First-principles data

layered hexagonal (held flat) GaN with Zn on 16.7% of the cation sites and Ti on 16.7% of the cation sites, clamped to the wurtzite phase's (0001) plane at 0% biaxial strain, one quasi-random Ga32Zn8Ti8N48 cell by HSE06 on r2SCAN+rVV10 geometries (remark: this method missed its lab check) => calculated bandgap energy (counting any defect levels) 2.30 eV